First-principles data

Crystal & Space group & System & Theory & Density of states within about 0.4 eV of the Fermi energy [states/eV per atom] \\
\hline
Zr2NbC2N & P-3m1 & - & LDA & 0.266 \\
Cu3Pd & P4/mmm & V(Pd)[0] defect, 32-atom supercell at -2% (001) epitaxial strain & r2SCAN+rVV10 & 0.301 \\